| formula | symmetry | functional | result | expt. |
|---|---|---|---|---|
| LaPdAuSnGe | P4/nmm | r2SCAN | D$_{calc}$ 9.63 g/cm3; signed distance to the hull of all other phases (positive above) 13 meV atom⁻¹; cohesive energy per atom 4.49 eV/atom; DOS at the Fermi level 0.43 per eV per atom | - |
| tantalum ditelluride | R-3m, #166 | r2SCAN+D3 | D$_{calc}$ 8.87 g/cm3; signed distance to the hull of all other phases (positive above) 39 meV atom⁻¹; DOS at the Fermi level 0.60 per eV per atom | TaTe2 (monoclinic, C2/m): density = 9.4 g/cm³ (298 K) |
| NaTiO2F | Pnma | r2SCAN | D$_{calc}$ 3.65 g/cm3; signed distance to the hull of all other phases (positive above) 126 meV atom⁻¹; cohesive energy per atom 5.51 eV/atom | - |
| PtAu5In2 | Pmm2 | r2SCAN | D$_{calc}$ 16.28 g/cm3; signed distance to the hull of all other phases (positive above) 51 meV atom⁻¹; cohesive energy per atom 3.63 eV/atom; DOS at the Fermi level 0.31 per eV per atom | - |
| MnCl2 | P2/m | r2SCAN+U | D$_{calc}$ 3.04 g/cm3; signed distance to the hull of all other phases (positive above) 14 meV atom⁻¹ | MnCl2 (scacchite, R-3m): density = 2.988 g/cm³ (298 K, X-ray diffraction) |
| FeS | P42/mnm | r2SCAN | D$_{calc}$ 3.87 g/cm3; signed distance to the hull of all other phases (positive above) 44 meV atom⁻¹; cohesive energy per atom 4.31 eV/atom; DOS at the Fermi level 0.73 per eV per atom | FeS (phase not stated): density = 4.7 g/cm³ (298 K), cohesive energy = 792 kJ/mol (heats of formation) |
| dimanganese boride | P-62m, #189 | r2SCAN | D$_{calc}$ 6.95 g/cm3; cohesive energy per atom 4.43 eV/atom; DOS at the Fermi level 0.457 per eV per atom | Mn2B (phase not stated): density = 7.2 g/cm³ |
| CrV$_2$O$_6$ | Pc, #7 | r2SCAN | D$_{calc}$ 4.67 g/cm3; signed distance to the hull of all other phases (positive above) 23 meV atom⁻¹; cohesive energy per atom 5.84 eV/atom | - |